Within PET-OMAD-S (machine-learned potential), Sr2ZrTiO6 [P4/mcc, No. 124] (+2% (001) biaxial strain) is found to have an energy difference ΔE with respect to the unstrained lattice of 9.059 meV atom⁻¹ and a mean in-plane stress (negative in compression) of 5.547 GPa.